First-principles data

Within DFT (r2SCAN), NbSi4C5 (P3m1) is found to have a calculated density of 3.963 g cm⁻³, a mean NN distance of 1.912 Å, a length of lattice vector a of 3.125 Å, a unit-cell edge length c of 13.14 Å and a Nb-site bond length averaged over the 4 nearest neighbours of 2.073 Å.

BiAsTe3 (P21/m) was studied in DFT-PBEsol, where its calculated density equals 6.941 g cm⁻³, its mean NN distance equals 2.900 Å, its length of lattice vector a equals 7.078 Å, its b lattice parameter equals 4.156 Å, its unit-cell edge length c equals 11.00 Å and its lattice parameter β (conventional cell) equals 99.68 °.

Within DFT (r2SCAN), Cu2CdO4 (I41/amd) is found to have a calculated density of 5.880 g cm⁻³, a mean NN distance of 1.878 Å, a length of lattice vector a of 5.452 Å, a unit-cell edge length c of 11.53 Å and a Cd-site bond length averaged over the 4 nearest neighbours of 2.180 Å.

In2GaPBi2 (P3m1) was studied in DFT (r2SCAN), where its calculated density equals 6.495 g cm⁻³, its mean NN distance equals 2.667 Å, its length of lattice vector a equals 4.473 Å, its unit-cell edge length c equals 11.04 Å and its Bi-site bond length averaged over the 4 nearest neighbours equals 2.801 Å.

Ca2WSeO8 (I-4) was studied in DFT (r2SCAN), where its calculated density equals 5.096 g cm⁻³, its mean NN distance equals 1.843 Å, its length of lattice vector a equals 5.171 Å, its unit-cell edge length c equals 11.48 Å, its mean bond length at the W site for 4-fold coordination equals 1.797 Å and its mean bond length at the Se site for 4-fold coordination equals 1.660 Å.

Experimentally, unstrained Sn (gray tin, Fd-3m) has a density of 5.75 g/cm³. Within DFT (r2SCAN), alpha-tin (+1.5% (001) biaxial strain) is found to have a calculated density of 5.480 g cm⁻³, a mean NN distance of 2.859 Å, a min. Sn–1NN distance of 2.859 Å, a distance from tin to the furthest atom in its first coordination sphere of 2.859 Å and an out-of-plane strain ε⊥ for the (001) orientation of -1.422 %.

Within DFT (r2SCAN), Lu2NS (P63/mmc) is found to have a calculated density of 10.12 g cm⁻³, a mean NN distance of 2.461 Å, a length of lattice vector a of 3.496 Å, a unit-cell edge length c of 12.27 Å and a Lu-site bond length averaged over the 3 nearest neighbours of 2.377 Å.

MgZnHfTiN4 (P2/m) was studied in hybrid DFT (HSE06), where its calculated density equals 7.386 g cm⁻³, its mean NN distance equals 2.137 Å, its length of lattice vector a equals 5.311 Å, its b lattice parameter equals 3.107 Å, its unit-cell edge length c equals 5.370 Å and its lattice parameter β (conventional cell) equals 109.3 °.

Within r²SCAN+D3(BJ), LuSc3C2Cl4 (Pm) is found to have a calculated density of 4.279 g cm⁻³, a mean NN distance of 2.445 Å, a length of lattice vector a of 5.999 Å, a b lattice parameter of 3.465 Å, a unit-cell edge length c of 9.105 Å and a lattice parameter β (conventional cell) of 102.7 °.

Within r²SCAN+D3(BJ), MoW3S4Se4 (P1) is found to have a calculated density of 7.842 g cm⁻³, a mean NN distance of 2.440 Å, a length of lattice vector a of 6.458 Å, a b lattice parameter of 6.458 Å, a unit-cell edge length c of 6.638 Å and a mean bond length at the Mo site for 6-fold coordination of 2.466 Å.

In5P2N2Sb (Cm) was studied in DFT (r2SCAN), where its calculated density equals 5.789 g cm⁻³, its mean NN distance equals 2.356 Å, its length of lattice vector a equals 13.13 Å, its b lattice parameter equals 3.984 Å, its unit-cell edge length c equals 9.929 Å and its lattice parameter β (conventional cell) equals 119.8 °.

Within DFT-PBEsol, HfAl2Si (I4/mmm) is found to have a calculated density of 6.721 g cm⁻³, a mean NN distance of 2.691 Å, a length of lattice vector a of 3.806 Å, a unit-cell edge length c of 8.887 Å and a Hf-site bond length averaged over the 12 nearest neighbours of 2.847 Å.

Within DFT (r2SCAN), RhNiCuAl3 (P4mm) is found to have a calculated density of 6.704 g cm⁻³, a mean NN distance of 2.527 Å, a length of lattice vector a of 2.941 Å, a unit-cell edge length c of 8.765 Å and a Rh-site bond length averaged over the 14 nearest neighbours of 2.728 Å.

ordered La3As0.5P1.5 (Cm) was studied in DFT (r2SCAN), where its calculated density equals 5.066 g cm⁻³, its mean NN distance equals 2.940 Å, its length of lattice vector a equals 22.11 Å, its b lattice parameter equals 4.262 Å, its unit-cell edge length c equals 7.384 Å and its lattice parameter β (conventional cell) equals 109.3 °.

Within DFT (r2SCAN), Mg6Ga2N (Fm-3m) is found to have a calculated density of 3.151 g cm⁻³, a mean NN distance of 2.317 Å, a length of lattice vector a of 8.577 Å and a mean bond length at the Ga site for 12-fold coordination of 3.032 Å.

Within DFT (r2SCAN), Pb2Hg2ZnS5 (I-4m2) is found to have a calculated density of 6.228 g cm⁻³, a mean NN distance of 2.591 Å, a length of lattice vector a of 4.174 Å, a unit-cell edge length c of 31.88 Å and a Pb-site bond length averaged over the 4 nearest neighbours of 2.825 Å.

LuInOS (Cmme) was studied in DFT (r2SCAN), where its calculated density equals 7.312 g cm⁻³, its mean NN distance equals 2.497 Å, its length of lattice vector a equals 5.477 Å, its b lattice parameter equals 5.484 Å, its unit-cell edge length c equals 10.22 Å and its In-site bond length averaged over the 2 nearest neighbours equals 2.739 Å.

SrPbFeTaO6 (F-43m) was studied in DFT (r2SCAN) (remark: not the ground state), where its calculated density equals 8.208 g cm⁻³, its mean NN distance equals 2.151 Å, its length of lattice vector a equals 7.979 Å and its Ta-site bond length averaged over the 6 nearest neighbours equals 1.979 Å.

Within rVV10, Hf2WSe4Te2 (P3m1) is found to have a calculated density of 7.914 g cm⁻³, a mean NN distance of 2.709 Å, a length of lattice vector a of 3.741 Å, a unit-cell edge length c of 19.25 Å and a W-site bond length averaged over the 6 nearest neighbours of 2.714 Å.

RuNiAl2 (Cmmm) was studied in DFT (r2SCAN), where its calculated density equals 7.083 g cm⁻³, its mean NN distance equals 2.508 Å, its length of lattice vector a equals 5.739 Å, its b lattice parameter equals 11.55 Å, its unit-cell edge length c equals 3.024 Å and its Ni-site bond length averaged over the 8 nearest neighbours equals 2.536 Å.

Ga2GeTe4 (C2/m) was studied in DFT-PBEsol, where its calculated density equals 6.222 g cm⁻³, its mean NN distance equals 2.705 Å, its length of lattice vector a equals 13.80 Å, its b lattice parameter equals 4.288 Å, its unit-cell edge length c equals 6.904 Å and its lattice parameter β (conventional cell) equals 109.3 °.

MgAgCl3 (R-3) (+3% (0001) biaxial strain) was studied in DFT (r2SCAN), where its calculated density equals 3.478 g cm⁻³.

Sc5InYN7 (R3m) was studied in DFT (r2SCAN), where its calculated density equals 5.199 g cm⁻³, its mean NN distance equals 2.276 Å, its length of lattice vector a equals 3.245 Å, its unit-cell edge length c equals 55.34 Å and its Y-site bond length averaged over the 6 nearest neighbours equals 2.372 Å.

Experiment gives InN (P63mc) a density of 6.81 g/cm³ (298 K). Within DFT (r2SCAN), InN (indium nitride) (P63/mmc) is found to have a calculated density of 8.251 g cm⁻³, a mean NN distance of 2.351 Å, a length of lattice vector a of 3.257 Å, a unit-cell edge length c of 5.643 Å and an In-site bond length averaged over the 6 nearest neighbours of 2.351 Å.